With LDA, we obtain for HfTa2NbN4 (space group P3m1, trigonal) a density of states within about 0.2 eV of the Fermi level of 0.188 states/eV per atom.
Calculations on the (001) facet of NbRh8 (space group I4/mmm, tetragonal) (5.7 Å thick layer) with HSE06 (remark: doubtful: it includes the strain energy of another functional's geometry) yield a surface energy of 2.84 J/m2.
With r2SCAN+D3(BJ)-ATM, we obtain for a neutral Pt interstitial in BaPt4Pd8 (space group C2/m) (26-atom cell, from the pure elements) a defect formation energy of 1.93 eV.
Calculations on the (001) surface of Pt4AuSn (space group P21/m) (20.8 Å film) with HSE06 (remark: doubtful: it includes the strain energy of another functional's geometry) yield a surface energy of 1.18 J/m2.